Task: estimate the r2SCAN result for PtAu2AgIn2 in R3m, #160 (at a pressure of 3 GPa).
Answer: density of states within about 0.2 eV of the Fermi level 0.357 states/eV per atom

Q: What does r2SCAN+SOC give for Hf2Se in P63/mmc?
A: The density of states within about 0.2 eV of the Fermi level is 0.379 states/eV per atom.

Task: estimate the HSE06 result for Na2CdGeS4 in Pmn21, #31 (remark: doubtful).
Answer: extinction coefficient at 589 nm 0.000

Task: estimate the r2SCAN result for CaCuZn2Se4 in I-42m, #121 (uniaxial strain ∥ [110]: +2.4%, transverse dimensions constant) (remark: doubtful: the average over energy may be far from the value at the Fermi level itself, and can even change the other way).
Answer: density of states within about 0.2 eV of the Fermi level 0.981 states/eV per atom

Task: estimate the PBEsol result for beta-quartz-type AlPO4 ((0001) biaxial strain, ε = +2%) (remark: doubtful).
Answer: hole mass (harmonic mean over directions) 2.860 m_e

Q: What does PET-OMat-S (machine-learned potential) give for RePd5Pb in P4/mmm, #123?
A: The volume is 18 Å³/atom.

Task: estimate the PBEsol result for NiWO4 in P2/c (spins up-up-down-down).
Answer: mean distance to the nearest neighbour 1.878 Å

Q: What does r2SCAN give for PbCd3S3Se in R3m, #160?
A: The electron effective mass is 0.29 m_e.

Task: estimate the HSE06+BSE result for TaNbO5 in Cm, #8.
Answer: binding energy of the lowest direct exciton 0.706 eV, energy of the lowest bright exciton 3.829 eV and refractive index at 589 nm with excitons 2.130

Task: estimate the MACE-MPA-0 (machine-learned potential) result for RhPtCuAl6 in P4mm, #99.
Answer: lowest optical phonon at the zone centre (negative if imaginary) 72.93 cm⁻¹

Q: What does mBEEF give for LiAgWO4 in I-4, #82?
A: The electron effective mass is 0.75 m_e.

Task: estimate the HSE06 result for zinc-blende SrO (remark: doubtful).
Answer: bulk modulus 66 GPa
Experiment gives SrO (Fm-3m) a bulk modulus of 89 GPa.

Task: estimate the MACE-MPA-0 (machine-learned potential) result for In3Ga3PAs5 in R3 (-1% uniaxial strain along [0001]).
Answer: energy relative to the unstrained cell 0.875 meV/atom and uniaxial stress, positive in tension -1.063 GPa

Task: estimate the r2SCAN result for BeHg3SeTe3 in Amm2, #38 (at a pressure of 2 GPa).
Answer: median energy of the optical transitions 3.389 eV

Task: estimate the HSEsol result for HfTaNb2Ni4Si8 in I4mm, #107 (ferromagnetic (101) planes stacked antiferromagnetically).
Answer: density of states within about 0.4 eV of the Fermi level 0.283 states/eV per atom, spin polarisation near the Fermi level -7.94 % and largest spin moment on one atom 0.512 μB

Task: estimate the r2SCAN+rVV10 result for Rh2NiAg3 in C2/m, #12.
Answer: formation energy 0.3 eV/atom

Task: estimate the r2SCAN result for Fe5B2 in C2/c, #15.
Answer: density of states within about 0.4 eV of the Fermi level 0.494 states/eV per atom, spin polarisation near the Fermi level -32.62 % and largest spin moment on one atom 2.670 μB

Q: What does DD-RSH-CAM give for K2TlPO4 in Imm2 (+1.5% biaxial strain in the (001) plane, other dimensions held)?
A: The calculated band gap is 6.8 eV.

Task: estimate the PET-OMat-S (machine-learned potential) result for HfPd2In in P4/mmm, #123.
Answer: shear modulus (Hill average) 28.29 GPa, Young's modulus (Hill average) 79.21 GPa, elastic constant C11 207.7 GPa, elastic constant C12 79.61 GPa, elastic constant C13 101.7 GPa and elastic constant C33 209.2 GPa

Task: estimate the r2SCAN result for Sc2S3 in Fddd, #70 (uniaxial strain ∥ [001]: +1.6%, transverse dimensions constant) (remark: doubtful).
Answer: electron effective mass 0.50 m_e

Q: What does HSE06 give for Ti4Mo in I4/m?
A: The calculated band gap is 0.0 eV.

Task: estimate the r2SCAN result for Ti2SSeTe2 in R3m, #160 (remark: doubtful: it includes the strain energy of another functional's geometry).
Answer: formation energy -1.0 eV/atom

Task: estimate the r2SCAN result for CaIrO3 in P6322, #182.
Answer: lattice constant a 5.481 Å, lattice constant c 5.192 Å, density 6.892 g/cm³, mean distance to the nearest neighbour 2.092 Å, shortest distance from Ir to its first shell of neighbours 2.023 Å and longest distance from Ir to its first shell of neighbours 2.023 Å

Q: What does PBEsol give for PbSb2O6-type SrSb2O6 in P-31m, #162?
A: The lowest optical phonon at the zone centre (negative if imaginary) is 125.1 cm⁻¹, the mean electronic relative permittivity is 3.479, the long-wavelength refractive index (mean over directions) is 1.865 and the birefringence (extraordinary less ordinary index) is -0.182.